The (110) face of tantalum tetratelluride (P4/mcc, No. 124) (13.8 Å thin film) was studied in LDA (remark: doubtful: it includes the strain energy of another functional's geometry), where its surface energy equals 0.4 J/m².